Computed values

Q: What does r2SCAN+rVV10 give for initially bare Si(100), with buckled dimers (p(2×2)), after adsorbing 3.4 F per nm² (1.18 nm² cell) (remark: this method missed its lab check on level shifts)?
A: The ΔE<sub>vac</sub> vs. the unmodified surface (referenced to the potential deep in the slab) is 0.59 eV.

Q: What does RPBE//r2SCAN+rVV10 give for OH-terminated α-cristobalite SiO<sub>2</sub>(101) (4.9 single Si-OH per nm²) after uptake of 2.5 HCl per nm² (lateral cell area of 1.63 nm²)?
A: The ΔE<sub>vac</sub> vs. the unmodified surface (referenced to the potential deep in the slab) is 0.76 eV.

Q: What does HSE06//r2SCAN+rVV10 give for initially clean monoclinic HfO<sub>2</sub>(-111) with 3.1 HF per nm² adsorbed (lateral cell area of 1.31 nm²) (remark: a rebuilt layer, which a real surface needn't reach)?
A: The ΔE<sub>vac</sub> vs. the unmodified surface (referenced to the potential deep in the slab) is 0.43 eV.

Task: estimate the rev-vdW-DF2//r2SCAN+rVV10 result for restructured a-Al<sub>2</sub>O<sub>3</sub> with OH groups after adsorption of 3.6 HF molecules per nm² (lateral cell area of 1.11 nm²) (remark: a rebuilt layer, which a real surface needn't reach; one patch of a glass that a learned potential made).
Answer: ΔE<sub>vac</sub> vs. the unmodified surface (referenced to the potential deep in the slab) 0.18 eV